rhombohedral GaInMgS$_4$ [R3m, No. 160] / r2SCAN / mean electron mass 0.22 m_e
orthorhombic Au$_4$La$_2$Pd$_3$ [Fmmm, No. 69] / r2SCAN / volume 20.0 Å³/atom
trigonal MnO$_6$RaTe [P312, No. 149], under 2 GPa pressure / SCAN / net moment 0.33 μB/atom
cubic Ba$_4$Fe [Pm-3m, No. 221] / MACE-MPA-0 (machine-learned potential) / longitudinal speed of sound in a polycrystal 2.218 km/s / transverse speed of sound in a polycrystal 1.175 km/s / elastic Debye temperature 104.7 K
monoclinic Hf$_5$Ir [C2/m, No. 12] / r2SCAN / elastic Debye temperature 244.2 K
tetragonal BaCuFeLuO$_5$ [P4mm, No. 99] / r2SCAN (remark: not the ground state; doubtful: two programs disagree under PBEsol) / extinction coefficient at 589 nm 0.210
tetragonal BIn$_4$P$_5$ [I-4m2, No. 119] / PBEsol / lowest optical phonon at the zone centre (negative if imaginary) 42.56 cm⁻¹
hexagonal AlCr$_2$N [P6$_3$/mmc, No. 194] / HSEsol / volume 11.5 Å³/atom
trigonal Co$_2$Ge$_2$NiRu [P3m1, No. 156] / HSE03 / net moment 0.65 μB/atom
monoclinic Ga$_4$La$_3$Zn$_2$ [C2/m, No. 12] / vdW-DF2 / computed band gap 0.00 eV
cubic O$_6$PtSnSr$_2$ [Fm-3m, No. 225] / r2SCAN / volume 13.0 Å³/atom
rhombohedral NO$_3$Zr$_6$ [R-3, No. 148] / PBEsol / volume 14.1 Å³/atom